MACE-MPA-0 (machine-learned potential) predicts that orthorhombic Sr₂PbSb₂ (space group #36) has a lowest zone-center optical phonon frequency (negative if imaginary) of 35.57 cm⁻¹.
hybrid DFT (HSE06) gives tetragonal CuAlSiTe₄ (space group #82) a calculated E_g (direct) of 2.224 eV.
revTPSS predicts that trigonal RbNiO₆I (space group #149) (at 3 GPa) has a mean atomic volume of 15 Å3/atom.
BEEF-vdW gives orthorhombic La₂Lu₂SiGeO (space group #63) a near-Fermi-level density of states (DOS, window half-width ≈ 0.4 eV) of 0.755 states/eV per atom.
LAK gives orthorhombic Ge₂SnS₃ (space group #59) an effective mass of electrons of 0.35 m_0.
DFT (LDA) predicts that trigonal Mg₅HgS₄Se₂ (space group #156) (-3% biaxial strain in the (11-20) plane) has an effective mass of electrons of 0.20 m_0.
rev-vdW-DF2 gives tetragonal HgI (space group #139) (-1% biaxial strain in the (001) plane) a strain energy of 0.671 meV per atom and an avg. in-plane stress (+ = tension) of -0.290 GPa.
DFT (LDA) predicts that orthorhombic IrCoRhAl₄ (space group #38) has a near-Fermi-level density of states (DOS, window half-width ≈ 0.2 eV) of 0.425 states/eV per atom.
mBJ predicts that monoclinic Sc₃InN₄ (space group #15) has a calculated E_g (direct) of 2.066 eV.
BLYP gives rhombohedral MgPb₃S₃Se (space group #160) (+4.5% biaxial strain in the (0001) plane) a mean atomic volume of 29 Å3/atom.
PBEsol+DMFT predicts that tetragonal Mn₂Fe₅Pd (space group #99) has a maximum long-time d-shell magnetic moment in the paramagnetic phase of 3.298 μ_B and a maximum equal-time d-shell moment of 3.519 μ_B.
MACE-MPA-0 (machine-learned potential) predicts that triclinic SrAg₂GeS₂Se₂ (space group #1) (-3% biaxial strain in the (010) plane) has a strain energy of 7.162 meV per atom and an avg. in-plane stress (+ = tension) of -1.362 GPa.
optB88-vdW gives TaRhCu4 (space group F-43m) a Voigt-Reuss-Hill Poisson ratio ν_VRH of 0.321, a v_L (polycrystal) of 5.249 km/s, a speed of sound (shear waves, polycrystal) of 2.697 km/s and a Debye characteristic temperature from elastic data of 383.7 K.
HLE17 gives HfO (space group I41md) a calculated VBM–CBM gap of 0.0 eV.
DFT (r2SCAN) gives orthorhombic BaPbAl₄Se₄Te₄ (space group #21) an absorption edge at α = 10 μm⁻¹ of 2.838 eV, a power reflection coefficient at 589 nm of 24.83 %, a 589 nm refractive index of 2.986, an extinction coefficient at 589 nm of 0.000, a 193 nm refractive index of 1.825 and an extinction coefficient at 193 nm of 2.049.
DFT (r2SCAN) predicts that PbGe2Br6 (space group C2/m) has a heat of formation of -0.8 eV atom⁻¹.
DFT (LDA) gives TaRh (space group P4/nmm) a near-Fermi-level density of states (DOS, window half-width ≈ 0.2 eV) of 0.899 states/eV per atom and an average band velocity magnitude at E_F of 3.765 10⁵ m/s.
DFT (LDA) gives monoclinic Cd₃Sn₂Se₂Te₃ (space group #12) a calculated VBM–CBM gap of 0.0 eV.
hybrid DFT (HSE06) predicts that LiPtPd2 (space group P4/mmm) (remark: without LO-TO splitting) has a highest optical phonon frequency at Γ of 354 cm⁻¹.
hybrid DFT (HSE06) predicts that triclinic GaSe₂ (space group #1) has a calculated VBM–CBM gap of 1.5 eV.
SOGGA predicts that orthorhombic Al₇N₃P₃As (space group #44) (remark: doubtful: the gap is so narrow that the bands may be crossed or inverted) has a calculated E_g (direct) of 0.261 eV.
hybrid DFT (HSE06) gives orthorhombic Al₅As₃Se₃ (space group #25) (remark: doubtful) an effective mass of electrons of 0.33 m_0.
DFT (r2SCAN) gives tetragonal Sr₄ZnCdSn₄O₂S₁₂ (space group #81) a mean atomic volume of 26 Å3/atom.
DFT (r2SCAN) predicts that cubic ReCo₂Ge (space group #225) has a mean atomic volume of 13 Å3/atom.